Calculated properties

With r2SCAN+SOC, we obtain for mobile holes (h⁺) in CaLaCuSe2S [Cmcm] a Seebeck coefficient S at T = 600 K and doping concentration 1e+18 cm⁻³ of 711 uV/K, a Seebeck coefficient S at T = 600 K and doping concentration 1e+19 cm⁻³ of 513 uV/K, a Seebeck coefficient S at T = 600 K and doping concentration 1e+20 cm⁻³ of 320 uV/K and a Seebeck coefficient S at T = 600 K and doping concentration 1e+21 cm⁻³ of 151 uV/K. Calculations on monoclinic LaPO4 with r2SCAN yield an average linear thermal expansion coefficient at room temperature of 7.8 ppm/K, a mean coefficient of linear thermal expansion from 300 to 1000 K of 8.8 ppm/K, a coefficient of thermal expansion at room temperature in the full quasiharmonic approximation of 8.1 ppm/K, a Grüneisen parameter γ at room temperature of 1.18, a thermal pressure coefficient at room temperature of 2.6 MPa/K and a zero-point lattice expansion ΔV/V of 0.63 % of volume. Measurements on LaPO4 (P21/c) find a linear thermal expansion coefficient of 10.5 10⁻⁶/K (monazite).